Simulation summary

Crystal; Symmetry; Method; Electron effective mass [electron masses]
InSbO₃; R3m; mBJ; 0.60